Calculated properties

Formula, Case, Functional, Remark, "Distance from the Ta atom to its nearest neighbour, Se (charge +5) [Å]", "Distance from the Ta atom to its nearest neighbour, Se (charge +4) [Å]"
B1 PbSe, Ta in an interstitial position, HSE06 hybrid DFT, this charge state isn't settled, 2.43, 2.49